Calculated properties

Compound & Space group & Case & Functional & Result \\
\hline
CuAu-I-type PtMn & - & +2.25% uniaxial strain along [100], other dimensions held & PBEsol+DMFT & largest lasting moment of a d shell in the paramagnet 3.819 μB; largest instantaneous moment of a d shell 3.939 μB \\
rhombohedral Co & R-3m & - & PBEsol+DMFT & largest lasting moment of a d shell in the paramagnet 0.665 μB; largest instantaneous moment of a d shell 1.592 μB; mass enhancement of the quasiparticles 2.010 \\
monoclinic MoSn$_2$S$_4$Se$_2$ & C2/m & +2% biaxial strain in the (001) plane & PBEsol+DMFT & largest lasting moment of a d shell in the paramagnet 1.520 μB; largest instantaneous moment of a d shell 2.238 μB \\
CoPd3 & I4/mmm & - & PBEsol+DMFT & largest lasting moment of a d shell in the paramagnet 1.909 μB; largest instantaneous moment of a d shell 2.006 μB \\
tetragonal Ag$_2$Ni$_5$ & I4/mmm & - & PBEsol+DMFT & largest lasting moment of a d shell in the paramagnet 0.379 μB; largest instantaneous moment of a d shell 1.040 μB; mass enhancement of the quasiparticles 2.528 \\
Ni3Sn-type Ti$_3$In & - & - & PBEsol+DMFT & largest lasting moment of a d shell in the paramagnet 0.234 μB; largest instantaneous moment of a d shell 1.693 μB; mass enhancement of the quasiparticles 1.304 \\
orthorhombic MnAuNiAl & Pmmm & on the lattice of MnRhNiAl & PBEsol+DMFT & largest lasting moment of a d shell in the paramagnet 3.358 μB; largest instantaneous moment of a d shell 3.528 μB \\
CrVZrN3 & P3m1 & +0.75% biaxial strain in the (0001) plane & PBEsol+DMFT & largest lasting moment of a d shell in the paramagnet 2.425 μB; largest instantaneous moment of a d shell 2.765 μB \\
MnFePd3Ni3 & C2/m & - & PBEsol+DMFT & largest lasting moment of a d shell in the paramagnet 3.828 μB; largest instantaneous moment of a d shell 3.934 μB \\
Rb2AuRhF6 & Fm-3m & - & PBEsol+DMFT & largest lasting moment of a d shell in the paramagnet 0.025 μB; largest instantaneous moment of a d shell 0.825 μB \\
2H-NbS2 & P63/mmc & - & PBEsol+DMFT & largest lasting moment of a d shell in the paramagnet 0.243 μB; largest instantaneous moment of a d shell 1.690 μB; mass enhancement of the quasiparticles 1.171 \\
monoclinic Zr$_4$FeNiSb$_2$ & Pm & on the lattice of Zr4FeNiAs2 & PBEsol+DMFT & largest lasting moment of a d shell in the paramagnet 0.281 μB; largest instantaneous moment of a d shell 1.756 μB; mass enhancement of the quasiparticles 1.133 \\